{"formula": "the gas-phase ion-pair formation e⁻ + Mo(allyl)(CO) → Mo(CO)⁺ + allyl⁻ + e⁻", "xc": "r2SCAN-D4//ωB97X-D3(BJ)", "remark": "not checked against measurements; a ground state's spin is unsure", "thermochemical threshold energy at 0 K [eV]": 9.09}
{"formula": "amorphous In-Ga-Zn oxide (In:Ga:Zn = 1:1:2)", "case": "O atom (neighbours Zn at 1.99 Å (which has 4 O), Ga at 2.00 Å (4 O), Zn at 2.09 Å (4 O), In at 2.17 Å (4 O); 2.26 Å from the defect) at an O vacancy (charge +1; the missing O was bonded to 2 In and 1 Ga; nearest metals Ga at 1.8 Å, In at 2.2 Å, In at 2.2 Å, Ga at 3.3 Å and Ga at 3.5 Å)", "xc": "r2SCAN", "remark": "not checked against measurements; a learned potential made the glass; it may ionize in a larger cell; this form is never the stable one in HSE06", "isotropic ¹⁷O hyperfine coupling [MHz]": -87.0, "principal ¹⁷O hyperfine value (smallest in size) [MHz]": -77.0, "principal ¹⁷O hyperfine value (middle in size) [MHz]": -78.0, "principal ¹⁷O hyperfine value (largest in size) [MHz]": -106}